DFT results

## PdThTe$_2$ in P3m1
r2SCAN+rVV10 shifted to the HSE06 gap results
calculated energy difference ΔE (absorption onset minus band gap): 0.59 eV
photon energy at which the direct absorption coefficient reaches 10 μm⁻¹: 2.25 eV
direct optical absorption coefficient α at λ = 589 nm: 5.8 per μm
ideal solar cell efficiency η (thickness L = 0.5 μm, direct absorption): 15.5 %

## AgInGeO$_4$ in I$\bar{4}$
r2SCAN shifted to the HSE06 gap results
calculated energy difference ΔE (absorption onset minus band gap): 0.38 eV
photon energy at which the direct absorption coefficient reaches 10 μm⁻¹: 4.34 eV
direct optical absorption coefficient α at λ = 589 nm: 0.00 per μm
ideal solar cell efficiency η (thickness L = 0.5 μm, direct absorption): 7.8 %

## ordered Cs$_{1.5}$Rb$_{0.5}$AuBi in Pm
r2SCAN+rVV10 shifted to the HSE06 gap results
calculated energy difference ΔE (absorption onset minus band gap): 0.31 eV
photon energy at which the direct absorption coefficient reaches 10 μm⁻¹: 2.02 eV
direct optical absorption coefficient α at λ = 589 nm: 14 per μm
ideal solar cell efficiency η (thickness L = 0.5 μm, direct absorption): 23.4 %

## CsRbVS3 in C2/m
r2SCAN+rVV10 shifted to the HSE06 gap results
calculated energy difference ΔE (absorption onset minus band gap): 0.14 eV
photon energy at which the direct absorption coefficient reaches 10 μm⁻¹: 3.51 eV
direct optical absorption coefficient α at λ = 589 nm: 0.00 per μm
ideal solar cell efficiency η (thickness L = 0.5 μm, direct absorption): 12.8 %

## C$_{12}$H$_8$CoN$_2$O$_6$ in C2/c
r2SCAN+rVV10 shifted to the HSE06 gap results
calculated energy difference ΔE (absorption onset minus band gap): 0.02 eV
photon energy at which the direct absorption coefficient reaches 10 μm⁻¹: 2.65 eV
direct optical absorption coefficient α at λ = 589 nm: 0.00 per μm
ideal solar cell efficiency η (thickness L = 0.5 μm, direct absorption): 10.7 %

## PbPaNS$_2$ in P4/nmm
r2SCAN+rVV10 shifted to the HSE06 gap results
calculated energy difference ΔE (absorption onset minus band gap): 0.36 eV
photon energy at which the direct absorption coefficient reaches 10 μm⁻¹: 2.09 eV
direct optical absorption coefficient α at λ = 589 nm: 11 per μm
ideal solar cell efficiency η (thickness L = 0.5 μm, direct absorption): 23.7 %

## V$_2$S$_3$ in P2$_1$/m
r2SCAN shifted to the HSE06 gap results
calculated energy difference ΔE (absorption onset minus band gap): 0.19 eV
photon energy at which the direct absorption coefficient reaches 10 μm⁻¹: 1.62 eV
direct optical absorption coefficient α at λ = 589 nm: 23 per μm
ideal solar cell efficiency η (thickness L = 0.5 μm, direct absorption): 26.6 %

## LaTi$_6$O$_{12}$ in Cm
r2SCAN+U shifted to the HSE06 gap results
calculated energy difference ΔE (absorption onset minus band gap): 0.08 eV
photon energy at which the direct absorption coefficient reaches 10 μm⁻¹: 1.30 eV
direct optical absorption coefficient α at λ = 589 nm: 20 per μm
ideal solar cell efficiency η (thickness L = 0.5 μm, direct absorption): 30.2 %

## K$_2$MnBr$_6$ in P2$_1$/c
r2SCAN+U+rVV10 shifted to the HSE06 gap results
calculated energy difference ΔE (absorption onset minus band gap): 0.27 eV
photon energy at which the direct absorption coefficient reaches 10 μm⁻¹: 1.42 eV
direct optical absorption coefficient α at λ = 589 nm: 37 per μm
ideal solar cell efficiency η (thickness L = 0.5 μm, direct absorption): 24.4 %

## Y$_2$Te$_3$ in C2/c
r2SCAN+rVV10 shifted to the HSE06 gap results
calculated energy difference ΔE (absorption onset minus band gap): 0.67 eV
photon energy at which the direct absorption coefficient reaches 10 μm⁻¹: 2.30 eV
direct optical absorption coefficient α at λ = 589 nm: 2.0 per μm
ideal solar cell efficiency η (thickness L = 0.5 μm, direct absorption): 15.3 %

## Sr$_3$MgRe$_2$N$_6$ in P$\bar{3}$m1
r2SCAN shifted to the HSE06 gap results
calculated energy difference ΔE (absorption onset minus band gap): 0.23 eV
photon energy at which the direct absorption coefficient reaches 10 μm⁻¹: 3.58 eV
direct optical absorption coefficient α at λ = 589 nm: 0.00 per μm
ideal solar cell efficiency η (thickness L = 0.5 μm, direct absorption): 12.6 %

## LiBa2As2 in C2/m
r2SCAN+rVV10 shifted to the HSE06 gap results
calculated energy difference ΔE (absorption onset minus band gap): 0.29 eV
photon energy at which the direct absorption coefficient reaches 10 μm⁻¹: 1.80 eV
direct optical absorption coefficient α at λ = 589 nm: 19 per μm
ideal solar cell efficiency η (thickness L = 0.5 μm, direct absorption): 25.0 %